First-principles data

Calculations on tetragonal K3TaNb2O9 (P4mm, tetragonal) with PBE yield a length of lattice vector a of 4.006 Å, a lattice parameter c of 12.41 Å, a mass density of 5.234 g/cc and an average distance from each atom to its closest neighbor of 2.112 Å. Calculations on orthorhombic Ti3W4 (Fmmm, orthorhombic) with PET-MAD-S 1.6 (machine-learned potential) (remark: without LO-TO splitting) yield an ω_max(Γ) of 213 cm⁻¹. With LDA, we obtain for In (I-43d) (-2% biaxial strain in the (001) plane) a mean in-plane stress (negative in compression) of -0.753 GPa. Calculations on trigonal Li2ZrF6 with PBE (remark: without LO-TO splitting) yield an ω_max(Γ) of 558 cm⁻¹. Calculations on rhombohedral InGaSbAs (R3m, rhombohedral) with SCAN yield a density of states N(E) averaged over approximately EF ± 0.2 eV of 0.108 states/eV per atom. Calculations on monoclinic Ti3VO6 (Pm, monoclinic) (+2% uniaxial strain along [010]) with PBEsol yield a cell volume per atom of 10.5 Å³/atom. With r2SCAN, we obtain for trigonal GeSi5 (P3m1, trigonal) an elastic stiffness coefficient c33 of 199.3 GPa, an elastic stiffness coefficient c44 of 60.91 GPa, a polycrystalline Poisson's ratio ν (Hill average) of 0.209, an empirically estimated Vickers hardness of 10.13 GPa, a polycrystalline longitudinal sound velocity of 7.968 km/s and an aggregate shear-wave velocity VS of 4.834 km/s. With PBE, we obtain for Pb2Sn2SeTe3 (P4/mmm) a formation enthalpy of -0.36 eV atom⁻¹. Calculations on orthorhombic Sr2ZnS3 (Pnma, orthorhombic) (-1.2% biaxial strain in the (001) plane) with PET-OMAD-S (machine-learned potential) yield a cell volume per atom of 22.4 Å³/atom. Calculations on cubic Ba2TiMnO6 (Fm-3m, cubic) with SevenNet-0 (machine-learned potential) (remark: not the ground state) yield a lowest optical phonon frequency at Γ (imaginary shown as negative) of -170.7 cm⁻¹. Calculations on hexagonal MoTiN2 (P-6m2, hexagonal) with LDA yield a density of states N(E) averaged over approximately EF ± 0.2 eV of 0.610 states/eV per atom and an average vF of 2.577 10⁵ m/s. With r2SCAN, we obtain for trigonal GaAlInN3 (P3m1, trigonal) a cell volume per atom of 10.1 Å³/atom. Calculations on orthorhombic PtNi4Si10 (Immm, orthorhombic) with PET-OMat-S (machine-learned potential) yield a cell volume per atom of 13.9 Å³/atom. With HSE06, we obtain for tetragonal ordered InP0.5As0.5 (P-4m2, tetragonal) (-1.5% biaxial strain in the (001) plane) a computed lowest direct band-gap energy E_dir of 0.687 eV. With PBE+D3(BJ), we obtain for demicheleite-(Br) (BiSBr) (Pnma, orthorhombic) (+2% biaxial strain in the (010) plane, other dimensions held) (remark: doubtful) a harmonic average of the effective mass of holes over crystal directions of 1.087 m₀. With AM05, we obtain for GeSi2O6 (C2) a computed band-gap energy of 4.75 eV.